crystal; system; functional; remark; result
C on Hf's site near the interface of monoclinic HfO2(001) on amorphous SiO2; interface 2 + 0.4 Å into m-HfO2, 7 oxygen neighbours; HSE06 hybrid DFT; one site in one model; "total spin magnetic moment (q = +1) 1 μ_B; d_min of the C atom (bond to O, q = +1) 1.259 angstrom; net atomic charge on the C atom from IAO population analysis, charge state +1 0.81 e; highest Hirshfeld atomic spin density, on O, q = +1 0.74 μ_B"
C_3≡N configuration, N substituting for the dangling-bond Si, near the SiO2/4H-SiC(11-20) interface; 0.8 Å into the 4H-SiC from interface 2; HSE06 hybrid DFT; one site in one model; "total spin magnetic moment (q = -2) 0.00 μ_B; d_min of the N atom (bond to C, q = -2) 1.511 angstrom; net atomic charge on the N atom from IAO population analysis, charge state -2 -0.60 e"
O-decorated V_N near the interface between Al2SiO5 and GaN(0001); at a depth of 1.5 Å in GaN, measured from interface 1 between its Ga face (0001) and Al2SiO5; HSE06 hybrid DFT; one site in one model; "total spin magnetic moment (q = +1) 0.00 μ_B; d_min of the O atom (bond to Ga, q = +1) 1.986 angstrom; net atomic charge on the O atom from IAO population analysis, charge state +1 -0.71 e"
near-interface V_N, Si3N4 on the polar faces of GaN; d = 0.8 Å from interface 2 into GaN, (000-1) N-face of GaN abutting Si3N4, NN: 3 Ga + 1 Si; HSE06 hybrid DFT; one site in one model; "total spin magnetic moment (q = -2) 1 μ_B; shortest Si-Ga distance across the vacancy in charge state -2 2.44 angstrom; highest Hirshfeld atomic spin density, on Ga, q = -2 0.21 μ_B"
V_O–N complex near the Ge(001)/GeO2 interface; z = 0.4 Å into amorphous GeO2, with z = 0 at interface 1; HSE06 hybrid DFT; one site in one model; "total spin magnetic moment (q = 0) 1 μ_B; d_min of the N atom (bond to Ge, q = 0) 1.765 angstrom; net atomic charge on the N atom from IAO population analysis, charge state 0 -0.84 e; highest Hirshfeld atomic spin density, on N, q = 0 0.46 μ_B"
Ga vacancy near the interface of coherently strained Al0.25Ga0.75N on GaN(0001); 1.0 Å into the Al0.25Ga0.75N from interface 2, the N-face (000-1) of GaN against Al0.25Ga0.75N, site bonded to 4 N; HSE06 hybrid DFT; one site in one model; "total spin magnetic moment (q = -3) 0.00 μ_B; shortest N···N separation across the vacancy, charge state -3 3.53 angstrom"
Pd interstitial within a freestanding 2H-MoSe2 monolayer; -; HSE06 hybrid DFT; "the same atoms are lower as another defect; such sites, shapes and spins missed their lab check"; "net magnetic moment from spin at q = +2 0.0 μ_B; Pd–Se bond length to the nearest neighbor (q = +2) 2.38 angstrom; Bader charge of the Pd atom in charge state +2 -0.15 e; net magnetic moment from spin at q = +1 1 μ_B; Pd–Se bond length to the nearest neighbor (q = +1) 2.38 angstrom; Bader charge of the Pd atom in charge state +1 -0.14 e"
As-on-Ga substitution close to the interface of a pseudomorphic In0.5Ga0.5As layer on InP(001); 8.1 Å into the In0.5Ga0.5As from interface 1, site bonded to 4 As; HSE06 hybrid DFT; one site in one model; "total spin magnetic moment (q = +2) 0.00 μ_B; d_min of the As atom (bond to As, q = +2) 2.489 angstrom; net atomic charge on the As atom from IAO population analysis, charge state +2 0.33 e"
one H atom on free-standing monolayer h-BN with a six-atom hole (one ring); in its as-landed position; HSE06-D3(BJ) on r2SCAN+rVV10 geometries; -; "total spin magnetic moment 1 μ_B; calculated electronic bandgap at the Gamma point (periodic sheet, 66 atoms) 1.91 eV"
V_P near the interface of a HfO2 layer on the In-terminated InP(001) surface; depth 8.0 Å into InP from interface 1 (top cation-terminated InP(001)/HfO2 interface), bonded to 4 In; HSE06 hybrid DFT; one site in one model; "total spin magnetic moment (q = +1) 0.00 μ_B; shortest In···In separation across the vacancy, charge state +1 3.19 angstrom"
O-site N with added F close to the a-SiO2/a-InGaZnO4 interface; z = 6.5 Å into amorphous InGaZnO4, with z = 0 at interface 1; HSE06 hybrid DFT; one site in one model; total spin magnetic moment (q = +6) 0.00 μ_B
C on O's site with added F near the interface of amorphous HfO2 on amorphous In2O3; 6.4 Å into the amorphous In2O3 from interface 1; HSE06 hybrid DFT; "one site in one model; its depth differs with its charge"; total spin magnetic moment (q = +5) 0.00 μ_B